Calculated properties

* C$_{12}$H$_{12}$S$_4$ [P2$_1$/c, no. 14], at 1 GPa: r2SCAN+D3(BJ) (remark: without LO-TO splitting) top zone-centre optical mode 3122 cm-1
* CoNi3 [P-6m2], +1.5% biaxial strain in the (0001) plane: PBEsol+SOC largest atomic spin magnetic moment 1.714 μ_B, maximum magnitude of the site-projected orbital moment 0.075 μ_B; vs measured: unstrained CoNi3 (Fm-3m): ordered moment 1.9 μB (for Co, neutron diffraction)
* ordered Ga$_{0.6}$Al$_{0.4}$P$_{0.4}$Sb$_{0.6}$ [I-4m2, no. 119], shear strain of +1.5% between the [110] and [001] directions: hybrid DFT (HSE06) computed minimum direct band gap 0.950 eV, strain energy per atom 0.888 meV atom⁻¹, shearing stress 0.748 GPa
* Co$_2$Ag$_2$Cu$_3$ [I4mm, no. 107]: SOGGA magnetic moment per atom 0.48 μB/atom